First-principles data

Within PBEsol on HSE06 geometries, the Cu–vacancy complex (Cu_Zn–V_O) in zinc monoxide (charge +2, spin 1/2, about Cs symmetry, nucleus: Cu with 3 O at 1.85 to 1.89 Å, part of the defect and with the most spin) (remark: not checked against measurements) is found to have a nuclear quadrupole coupling constant e²qQ/h of ⁶³Cu of 5.94 MHz.

Within DD-PBE0 on HSE06 geometries, substitutional Cu on the Si site in sinoite (disilicon dinitride oxide) (charge -2, spin 1/2, about C1 symmetry, nucleus: Cu with 1 O at 1.85 Å and 3 N at 1.89 to 2.02 Å, part of the defect and with the most spin) (remark: not checked against measurements) is found to have a nuclear quadrupole coupling constant e²qQ/h of ⁶³Cu of 110 MHz.

Within PBEsol on HSE06 geometries, the C–Cu complex (C_Si–Cuᵢ) in alpha-quartz silicon(IV) oxide (charge +2, spin 1/2, about C1 symmetry, nucleus: Cu with 3 O at 1.80 to 2.14 Å and 1 Si at 2.61 Å, part of the defect and with the most spin) (remark: not checked against measurements) is found to have a nuclear quadrupole coupling constant e²qQ/h of ⁶³Cu of 39.5 MHz.

Substitutional Cu on the Ga site in gallium mononitride (charge +1, spin 3/2, about C3v symmetry, nucleus: Cu with 4 N at 1.96 Å, part of the defect and with the most spin) was studied in hybrid DFT (HSE06) (remark: not checked against measurements), where its nuclear quadrupole coupling constant e²qQ/h of ⁶³Cu equals -4.68 MHz and its η_Q equals 0.00.

Within r²SCAN on HSE06 geometries, the Zn–Cu complex (Zn_Si–Cuᵢ) in elemental silicon (charge 0, spin 1/2, about Cs symmetry, nucleus: Cu with 1 Zn at 2.32 Å and 7 Si at 2.52 to 2.89 Å, part of the defect, 2.53 Å from the atom with the most spin) (remark: not checked against measurements; the sign means little, as η is near 1) is found to have a nuclear quadrupole coupling constant e²qQ/h of ⁶³Cu of -8.36 MHz.

Substitutional Cu on the Ti site in anatase (titanium(IV) oxide) (charge -2, spin 1/2, about C2v symmetry, nucleus: Cu with 6 O at 1.95 to 2.32 Å, part of the defect and with the most spin) was studied in PBEsol on HSE06 geometries (remark: not checked against measurements), where its nuclear quadrupole coupling constant e²qQ/h of ⁶³Cu equals 93.4 MHz.